Formula; Space group; Functional; Formation energy per atom [eV atom⁻¹]
GeSn2N4; Pm; PET-OMat-S (machine-learned potential); 0.20